Computed values

transition-state theory on r2SCAN+rVV10 gives tetrakis(ethylmethylamido)hafnium adsorbed on a full inhibitor layer of bis(dimethylamino)dimethylsilane (bound by SiMe2(NMe2)2 + H* → SiC4H12N* + C2H7N; 2.1 per nm²), less one molecule per cell, on amorphous SiO2 with 4.1 OH per 100 Å² of surface (1.45 nm² periodic slab, gas held at 10 Pa) (remark: not checked against measurements; one patch of a glass that a learned potential made; the reference layer relaxed to a lower form; the slab has a lower form; with estimated vibrations) a log10 of the equilibrium fractional coverage of the molecular (non-dissociated) precursor state at 250 °C, ignoring its reactions of -8.9.
r2SCAN-D4//ωB97X-D3(BJ) gives the reaction SnFI(g) + e⁻ → SnI(g) + F⁻(g) (remark: not checked against measurements) a thermochemical threshold at 0 K of 1.70 eV.
r2SCAN+rVV10 predicts that monoclinic Hf0.5Zr0.5O2, space group P21/c, doped with zinc (3.12% of cation sites) and containing 1.56% compensating oxygen vacancies (coherent with the (001) plane of the polar phase at 0% biaxial strain, in its own most stable orientation, one SQS supercell (Zr16Hf15ZnO63)) has an average dynamical charge of Zn, Born (transverse) of 2.45 e, an average dynamical charge of Hf, Born (transverse) of 5.16 e, an average dynamical charge of Zr, Born (transverse) of 5.23 e and an average dynamical charge of O, Born (transverse) of -2.60 e.
DFT-LDA gives a 4-layer stack of GaS in AbbA BccB AbbA BccB stacking (stacking order: bottom → top, anions: uppercase) (remark: not checked against measurements) an E_VBM − E_vac (top side) of -5.811 eV and a CBM energy referenced to the top-surface vacuum level of -4.196 eV.
rev-vdW-DF2 gives H adatom layer on the (111) face of rhodium (supercell area of 1.01 nm²) an average formation energy per adsorbed species at 13.9 per square nanometre, relative to H2 in the gas phase of -0.50 eV, an average formation energy per adsorbed species at 15.9 per square nanometre, relative to H2 in the gas phase of -0.49 eV, an average formation energy per adsorbed species at 19.9 per square nanometre, relative to H2 in the gas phase of -0.35 eV and an average formation energy per adsorbed species at 23.8 per square nanometre, relative to H2 in the gas phase of -0.27 eV.
LAK on r2SCAN geometries predicts that an In atom (with a share of the trapped electrons; neighbours O at 2.18, 2.32 and 2.46 Å; nearest metal Zn at 3.08 Å; 2.35 Å from the defect) at an O vacancy holding two H (charge 0; as one H on metal and a hydroxyl; the missing O was bonded to 3 In; nearest metals In at 2.0 Å, In at 2.1 Å, In at 2.3 Å, Zn at 3.0 Å and Zn at 3.2 Å) in amorphous InGaZnO4 (a-InGaZnO4) (remark: such values missed their lab check, which had only other elements; a learned potential made the glass; it may ionize in a larger cell; includes a lasting rearrangement of the glass) has a ¹¹⁵In C_Q of -307 MHz and an asymmetry parameter η of the electric field gradient tensor of 0.45.
HISS + transition-state theory with r2SCAN prefactors predicts that an O vacancy in amorphous In-Ga-Zn oxide (In:Ga:Zn = 5:1:6) (mean over samples) (remark: a learned potential made the glass; not checked against measurements) has a common logarithm of the defect's effective diffusion coefficient in cm² s⁻¹, 100 °C, EF = EC, trapping at charge 0 included of -19.6, a common logarithm of the defect's effective diffusion coefficient in cm² s⁻¹, 200 °C, EF = EC, trapping at charge 0 included of -15.7, a common logarithm of the defect's effective diffusion coefficient in cm² s⁻¹, 300 °C, EF = EC, trapping at charge 0 included of -13.1 and a common logarithm of the defect's effective diffusion coefficient in cm² s⁻¹, 400 °C, EF = EC, trapping at charge 0 included of -11.4.
detailed balance with unit sticking on optB88-vdW//rev-vdW-DF2 gives SiH3I on Si-terminated CoSi2(111) (remark: the same calculation in rev-vdW-DF2 missed its lab check on binding energies) a log10 of the thermal desorption rate constant k_des in s⁻¹ at 200 °C of 11.2, a log10 of the thermal desorption rate constant k_des in s⁻¹ at 300 °C of 11.8 and a log10 of the thermal desorption rate constant k_des in s⁻¹ at 400 °C of 12.3.
transition-state theory on rev-vdW-DF2//r2SCAN+rVV10 predicts that the reaction O-H* + Mo(PhEt)2 → O-Mo(PhEt)(PhEt·H)* (Mo(PhEt)2 = bis(ethylbenzene)molybdenum) at a full inhibitor layer of aniline (bound by aniline + OH* → C6H6N* + H2O; 4.5 per nm²), less one molecule per cell, on amorphous Al2O3 with 7.2 OH per nm² (1.11 nm² cell, gas at 10 Pa) (remark: not checked against measurements; from a constrained structure, not a true saddle; one patch of a glass that a learned potential made; the final products' energy is unknown; the slab has a lower form; with estimated vibrations) has a log10 of the net turnover frequency in s⁻¹ at 150 °C, neglecting competing reactions of -76.6, a log10 of the net turnover frequency in s⁻¹ at 250 °C, neglecting competing reactions of -62.4 and a log10 of the net turnover frequency in s⁻¹ at 350 °C, neglecting competing reactions of -52.7.
harmonic transition-state theory on r2SCAN+rVV10//rev-vdW-DF2 gives the reaction Al(Me-amd)(CH3)* → Al(Me-amd)* + CH3* on Al/Rh-terminated RhAl(110) (Me-amd: N,N'-dimethylacetamidinate) (remark: the same calculation in rev-vdW-DF2 missed its lab check on barriers) a log10(kf/s⁻¹) at 200 °C of 6.7, a log10(kf/s⁻¹) at 300 °C of 7.9, a log10(kf/s⁻¹) at 400 °C of 8.7 and a 300 °C reverse rate constant per site at unit coverages, log10(k/s⁻¹) of 6.2.
r2SCAN+rVV10 gives SiHMe3 adsorbed on TiN(111), with a full layer of O in the places of the next N, and H on one O in three (coverage 1.08 per nm², intact) (remark: an idealized termination) a closest nonbonded H···H contact between adsorbate and surface of 2.05 angstrom.
ωB97M-V//ωB97X-D3(BJ) predicts that gaseous InHFCl (name: chlorofluorohydridoindium) has an excess-electron orbital RMS radius (optimised anion) of 2.0 angstrom.
r2SCAN+rVV10 gives W(NtBu)2(NMe2)2 adsorbed on fluorinated β-Ga2O3(010), with 2.9 terminal F and 8.7 bridging F per nm² (undissociated, 0.49 molecules/nm²) (remark: the surface is metastable, as it has a lower form) an E_def(surface) of 1.85 eV, a molecular deformation energy on adsorption of 1.55 eV, an interaction energy between the distorted adsorbate and distorted surface of -6.67 eV and a change in nonlocal dispersion energy on adsorption of -1.02 eV.
B2GP-PLYP-D3(BJ)//ωB97X-D3(BJ) gives the gas-phase ion-pair formation e⁻ + CF3CH2CF3 → CF3CH2⁺ (rearranged) + CF3⁻ + e⁻ (parent molecule: 1,1,1,3,3,3-hexafluoropropane) (remark: not checked against measurements) a thermochemical threshold at 0 K of 11.39 eV.
r2SCAN with semicore states predicts that an O atom (bonded to 1 In and 2 Ga at 1.83 to 2.16 Å) in amorphous indium gallium zinc oxide with an atomic ratio of In:Ga:Zn = 2:2:1 (quenched structure 8, no defects) (remark: such values missed their lab check; a learned potential made the glass) has a ¹⁷O quadrupole coupling constant (C_Q) of 5.39 MHz.
ωB97M-V//r2SCAN+rVV10 gives the reaction Ni* + 2 F* + Al(CH3)3(g) → Ni vacancy + NiF(CH3)(g) + AlF(CH3)2(g) at a top Ni atom (originally bonded to 5 F) on NiF2 (110) (1.20 nm² supercell) (remark: r2SCAN+rVV10 missed its lab check on which materials etch) an energy change of the overall reaction per etched atom of 4.74 eV.